Formula	Symmetry	Case	Method	Remark	Specific surface energy [J m⁻²]
RuIr	P-6m2, No. 187	(11-20) face, 6.8 Å slab	HSE12s	doubtful: it includes the strain energy of another functional's geometry	3.6
Cs<sub>3</sub>IrH<sub>6</sub>	Fm-3m, No. 225	(110) face, 6.3 Å slab	HSE06	-	0.2
AlB<sub>3</sub>P<sub>2</sub>As<sub>2</sub>	P3m1, No. 156	(11-20) face, 5.1 Å slab	r2SCAN	-	0.8
Sr2PtZn	P21/m	(010) surface, 8.8 Å film	r2SCAN	-	0.7
Sr3In4Ge2	C2/m	(110) surface, 12.9 Å film	r2SCAN	-	0.7
SrMg<sub>2</sub>PtGa	I4mm, No. 107	(100) face, 6.6 Å slab	r2SCAN	-	0.9
K5LiSb2	R-3m	(10-10) surface, 5.1 Å film	r2SCAN+D3(BJ)	-	0.3
AgAlSe<sub>2</sub>	P4<sub>2</sub>/m, No. 84	(101) face, 8.6 Å slab	HSE06	-	0.3
ZnSiO<sub>3</sub>	Pnc2, No. 30	(010) face, 10.8 Å slab	r2SCAN	-	0.9
SrCu4Ga4	I4/m	(101) surface, 7.9 Å film	BEEF-vdW	doubtful: it includes the strain energy of another functional's geometry	0.8
CuZn2Al	I4/mmm	(100) surface, 5.6 Å film	PET-OMAD-S (machine-learned potential)	-	1.2
V<sub>5</sub>Mo<sub>2</sub>	C2/m, No. 12	(100) face, 9.0 Å slab	PBEsol	-	3.2